Computed values

| formula | symmetry | method | remark | result |
|---|---|---|---|---|
| Au2SO4 | Fddd | LDA | doubtful: it includes the strain energy of another functional's geometry | formation energy -0.81 eV/atom |
| fluorite-type IrO2 | - | LDA | doubtful: it includes the strain energy of another functional's geometry | energy relative to the Pa-3 structure 368.6 meV/atom |